DFT results

When SiH3N(CH3)2 on Si-terminated NbSi2(10-12) with a preadsorbed CH3 density of 7.8 × 10¹⁴ cm⁻² (in-plane cell area 1.53 nm²) is calculated with optB88-vdW//rev-vdW-DF2 (remark: may include a further rebuilding of the surface; a rough estimate, and no saddle; the path's top lies elsewhere), the energy cost of forcing the molecule through the layer, with respect to the gas is 0.34 eV.

When Ni(CH2CHCH2)Cp adsorbed on Si-terminated NiSi2(111) precovered with 7.8 Cl per nm² (in-plane cell area 1.15 nm²) is calculated with r2SCAN+rVV10//rev-vdW-DF2 (remark: a rough estimate, and no saddle; the path's top lies elsewhere), the energy cost of forcing the molecule through the layer, with respect to the gas is 1.54 eV.

When SiH2Cl2 on Si-terminated TaSi2(10-12) with a preadsorbed N(CH3)2 density of 3.9 × 10¹⁴ cm⁻² (in-plane cell area 1.53 nm²) is calculated with RPBE//rev-vdW-DF2 (remark: a rough estimate, and no saddle), the energy cost of forcing the molecule through the layer, with respect to the gas is 2.06 eV.